{"compound": "Si on Zn's site with added H near the interface of amorphous Al2O3 on amorphous InGaZn4O7", "system": "2.6 Å into the amorphous InGaZn4O7 from interface 1", "method": "TASK", "remark": "one site in one model; one charge is only metastable; the glass itself may hold the carrier; includes a wider rearrangement of the stack; the same calculation in HSE06 missed its lab check", "thermodynamic transition level ε(+3/+2) relative to the valence band maximum of amorphous InGaZn4O7 [eV]": 3.10}